DFT results

compound  space group  theory  direction-averaged hole mass mh (harmonic mean) [m₀]  Hill shear modulus [GPa]  Young's modulus (Voigt–Reuss–Hill average) [GPa]  single-crystal elastic constant C11 [GPa]  single-crystal elastic constant C12 [GPa]  single-crystal elastic constant C13 [GPa]
KSc2FeO6  R-3  PBEsol  5.059  52.77  135.6  204.2  77.89  43.47